DFT results

Within LAK, AgH4GaO4 (P2/m) (remark: doubtful: it includes the strain energy of another functional's geometry) is found to have a formation energy of -1.18 eV per atom. W4S5Se3 (Pm) (Pm ordering, 25% unlike pairs) was studied in r2SCAN+rVV10 (remark: doubtful: it includes the strain energy of another functional's geometry), where its formation energy equals -0.82 eV per atom. Within PET-OMat-S (machine-learned potential), NbSiC2 (P-4m2) is found to have a formation energy of 0.20 eV per atom. Pd2ZrSrAs2 (R3m) was studied in DFT-PBEsol, where its formation energy equals -0.83 eV per atom. Within r2SCAN+D3(BJ), In5P2As3 (Imm2) (remark: doubtful: it includes the strain energy of another functional's geometry) is found to have a formation energy of -0.37 eV per atom. Within DFT-PBE, In3PAsSb (Imm2) (remark: doubtful: it includes the strain energy of another functional's geometry) is found to have a formation energy of -0.13 eV per atom. Within WC, Cu4PtCo (R-3m) (remark: doubtful: it includes the strain energy of another functional's geometry) is found to have a formation energy of 0.54 eV per atom. In experiments on TeO2 (P41212), the formation enthalpy is -77.1 kcal/mol, or -1.11 eV/atom (298 K). Within PBE+D3(BJ), paratellurite (tellurium dioxide) (remark: doubtful: it includes the strain energy of another functional's geometry) is found to have a formation energy of -1.10 eV per atom. AlGa3P2As2 (P3m1) was studied in DFT-PBEsol, where its formation energy equals -0.38 eV per atom. Within rSCAN, Sc3Si2Cl (P-3m1) (remark: doubtful: it includes the strain energy of another functional's geometry) is found to have a formation energy of -0.97 eV per atom. WCu (Cmme) was studied in DFT-PBEsol (remark: doubtful: it includes the strain energy of another functional's geometry), where its formation energy equals 0.25 eV per atom. Within DFT-PBE, Ta2MgCaN4 (I-4m2) is found to have a formation energy of -1.04 eV per atom.